Computed values

Compound	Symmetry	System	Functional	Remark	Result
monoclinic Al₇BN₈	Cm, no. 8	Pt_B, an ordered alloy	DD-RSH-CAM	spin-orbit coupling matters here, and is left out; less sure for a partly filled d or f shell; a charge may not be stable	triple donor level (3+/2+) above Ev 0.10 eV; triple donor level (3+/2+) below Ec 5.80 eV
elementary step CO* -> C* + O* on the Ir(100) surface	-	-	harmonic transition-state theory on RPBE//rev-vdW-DF2	-	log10(k1/s⁻¹), forward step, T = 200 °C -14.2; log10(k1/s⁻¹), forward step, T = 300 °C -9.7; log10(k1/s⁻¹), forward step, T = 400 °C -6.5; log10 of the reverse rate constant in s⁻¹ at 300 °C, per site at unit coverages 0.1; log10 of the fraction of gas-phase collisions with the surface that lead to reaction at 300 °C -9.4
In-decorated bcc Mo Σ3(110) twist GB	-	one solute atom per 0.84 nm²	RPBE	only its sign in r2SCAN was checked against measurements	ΔW_sep per solute atom (Rice-Wang), as-cleaved solute site, negative for embrittlement -2.05 eV
a free-standing (001) film of 6 cation layers cut from monoclinic (P21/c) Hf0.5Zr0.5O2	-	Hf and Zr in alternate planes, 2×1 cell, bare, doped with 1 La for Hf and 1 F for O per 53 Å² cell, dopants in the second cation layer at the face with the lower vacuum level before doping	PBEsol on r2SCAN+rVV10 geometries	not checked against measurements	ΔE_sol for host + hexagonal La₂O₃ + HF → La-doped host + monoclinic HfO₂ + H₂O -0.862 eV per La; vacuum-level shift on doping at the face where the level was initially higher minus that at the face where it was initially lower -0.52 eV
LaCl₃(101̄0) surface	-	reaction La(en)* + 3 Cl* → La vacancy + LaCl3(en)(g) (en = ethylenediamine) at a top La atom (originally bonded to 8 Cl), 1.96 nm² cell	r2SCAN+rVV10	not checked against measurements	desorption energy of the volatile etch product 4.74 eV
otherwise H-saturated Ge(001)(2×1)	-	reaction AsH2* + H* → AsH* + H2(g) (elimination from an adsorbed fragment; the group's H leaves with the other site's H) at the two atoms of one dimer (Ge-AsH2 and Ge-H), 2.56 nm² cell	r2SCAN+rVV10	the path's product lies well above the lowest	ΔE_ZPE of the reaction, with the products at infinite separation -0.16 eV
self-trapped holes (a peroxide at charge +2) in amorphous Ga-Zn oxide (Ga:Zn = 1:2)	-	-	HISS	a learned potential made the glass; not checked against measurements, and a related check on crystals missed	site-to-site standard deviation of the +2/0 thermodynamic transition level (sites at the valence band edge) 0.31 eV; SD of ε(+2/0) − E_VBM over sites at the valence band top 0.31 eV
amorphous In-Ga-Zn oxide (In:Ga:Zn = 5:1:6)	-	Zn atom (with a share of the trapped electrons; neighbours O at 1.93, 2.02 and 2.14 Å; nearest metal Zn at 2.36 Å; 4.3 Å from the defect) at interstitial H (charge -1; as a hydroxyl; nearest metals Zn at 2.3 Å, In at 2.5 Å, Ga at 2.8 Å, In at 3.0 Å and Zn at 3.2 Å)	HSE06 on r2SCAN geometries	such values missed their lab check; a learned potential made the glass; it may ionize in a larger cell; metals trap two of the electrons, and in HSE06 such forms are almost never as stable as charge +1; includes a lasting rearrangement of the glass	⁶⁷Zn quadrupolar coupling constant C_Q -21.8 MHz; EFG tensor asymmetry 0.82
hafnium-doped, cation-deficient AlN, hexagonal BN-like polymorph with planarity enforced, 6.25% dopant and 2.08% compensating vacancies on cation sites	-	clamped to the wurtzite phase's (0001) plane at -2% biaxial strain, one quasi-random Al44Hf3N48 cell	r²SCAN	not checked against measurements	total energy difference with respect to the wurtzite-phase film 501.5 meV per formula unit
a shorted capacitor of tetragonal (P4mm) BaTiO3 (001) between Fe(001) electrodes	-	16 cation planes thick, ending in TiO2 below and BaO above, bcc Fe strained to fit the film, abrupt single-domain model, polarized away from the top interface, planes counted from the interface that the polarization points away from	r2SCAN+rVV10	not checked against measurements	average Bader charge of the cations in cation plane 7 1.56 e; average Bader charge of the cations in cation plane 8 2.29 e; average Bader charge of the cations in cation plane 9 1.56 e; average Bader charge of the cations in cation plane 10 2.29 e; average Bader charge of the cations in cation plane 11 1.56 e; average Bader charge of the cations in cation plane 12 2.29 e
interstitial H atom close to the interface of HfO₂/SiO₂ with Si₀.₅Ge₀.₅(001) pseudomorphically strained to Si	-	1.3 Å into the amorphous SiO2 from interface 1, the upper (001) face of Si0.5Ge0.5 against SiO2, bonded to 1 Si at charge +1, bonded to 1 Si at charge -1	TASK	one site in one model; shallow levels aren't counted	defect charge q stable over the whole Si₀.₅Ge₀.₅ bandgap -1 e
In₂O₃ (amorphous)	-	O atom (bonded to 3 In at 2.09 to 2.17 Å), defect-free, quenched sample 5	r²SCAN	such values missed their lab check; a learned potential made the glass	¹⁷O NMR quadrupolar coupling parameter C_Q 4.01 MHz; EFG tensor asymmetry 0.53
the reaction Si2H6* → 2 SiH3* on Ru(0001) precovered with 1.9 acac per nm²	-	1.59 nm² cell, acac: acetylacetonate	r2SCAN+rVV10//rev-vdW-DF2	the same calculation in rev-vdW-DF2 missed its lab check on clean surfaces' barriers; an adsorbate has partly split; it may split as it lands; the barrier may be too high, as the path starts above the reactants' lowest state; an earlier saddle may be higher	forward activation barrier from the adsorbed reactant 0.97 eV
cubic cuprous oxide	Pn3̄m, no. 224	Re_Cu	r2SCAN with HSE06 band edges	a charge may not be stable	max. stable charge state q 2 e
amorphous phase of ZnSnO₃	-	reaction Zn-O + NH3 → Zn-NH2 + H-O of one molecule with one Zn-O bond, at one 2.01 Å bond picked for a low transition state, with the attacked Zn bonded to 4 O, and the leaving O to 2 Sn and 1 Zn at angles of 98° and 132° to the bond, at the transition state	r2SCAN+rVV10	a learned potential made the glass; other bonds change too; a higher saddle may lie on the way	r(Zn_attacked–O_leaving) 3.24 angstrom; Zn–N distance (attacked atom to the molecule's N) 2.00 angstrom; internuclear distance r from the transferred H to the N of the attacking molecule 1.44 angstrom; distance d(O–H) between the leaving and transferred atoms 1.07 angstrom
CH₃O adsorbate on Rh(111) predosed with 1.3 hfac per square nanometre	-	1.57 nm² cell, hfac: hexafluoroacetylacetonate	RPBE//rev-vdW-DF2	the same calculation in rev-vdW-DF2 missed its lab check on clean surfaces; the clean surface's cell may differ in width	ΔΔE_ads vs. clean surface (positive = weaker binding) -0.11 eV